At the PBEsol level, orthorhombic tantalum(V) oxide (Ta₂O₅) (space group Pmm2) (-1% strain applied along the [100] axis) shows an average electron effective mass of 0.55 m0.

According to PBE, orthorhombic BaPbZr₂O₆ (space group Pmm2) ((100) in-plane biaxial strain of +1.5%) has an average electron effective mass of 0.71 m0.

At the PBE level, 4H-carborundum ((0001) in-plane biaxial strain of -0.8%) shows an average electron effective mass of 0.35 m0. Measurements on unstrained SiC (4H, P63mc) find an electron mass of 0.36 m_e (300 K).

At the PBEsol level, monoclinic ordered Cd₀.₇₅Zn₀.₂₅S₀.₅Se₀.₅ (space group Cm) shows an average electron effective mass of 0.09 m0.

According to LDA, cubic calcium zirconium trioxide (at a pressure of 3 GPa) has an average electron effective mass of 0.48 m0.

At the PBE level, triclinic ordered Sn₀.₂₅Ge₀.₂₅Si₀.₅O₂ (space group P1) (-0.75% strain applied along the [001] axis) shows an average electron effective mass of 0.73 m0.

According to PBE, rhombohedral SrAl₂HfO₆ (space group R32) has an average electron effective mass of 0.78 m0.

According to GFN1-xTB (tight binding), trigonal ordered WS₁.₂₅Se₀.₇₅ (space group P3m1) ((0001)-plane biaxial strain: -1.5%, cell clamped out of plane) has an average electron effective mass of 0.84 m0.

At the vdW-DF-C09 level, WO3 (space group Pm-3m) (-1% uniaxial strain along [110]) (remark: doubtful) shows an average electron effective mass of 0.22 m0. In experiments on unstrained WO3 (P21/c), the electron mass is 0.9 m_e (298 K, approximate value).

According to PBE, orthorhombic ordered Zr₀.₂₅Hf₀.₇₅O₂ (space group Pmm2) (remark: doubtful) has an average electron effective mass of 0.83 m0.

At the PBE level, trigonal Ga₂Al₃BN₆ (space group P3m1) shows an average electron effective mass of 0.29 m0.

According to PBEsol, monoclinic ordered Ge₀.₅Si₀.₅O₂ (space group C2) ((001) in-plane biaxial strain of -0.75%) has an average electron effective mass of 0.63 m0.

At the revPBE+D3(BJ) level, orthorhombic tin(II) oxide (SnO) (space group Pmn2₁) (+1% strain applied along the [001] axis) (remark: doubtful: it relaxed to a cell whose proportions differ from the given one's by over 8%) shows an average electron effective mass of 0.28 m0.

According to PBE, monoclinic CsLiH₄SO₅ (space group Cm) ((001)-plane biaxial strain: +3%, cell clamped out of plane) has an average electron effective mass of 0.99 m0.

According to r²SCAN+D4, trigonal AlB₃N₄ (space group P3m1) ((112̄0) in-plane biaxial strain of +2%) has an average electron effective mass of 0.79 m0.

At the r²SCAN level, tetragonal BaPbZrSnO₆ (space group P4mm) (at a pressure of 5 GPa) shows an average electron effective mass of 0.46 m0.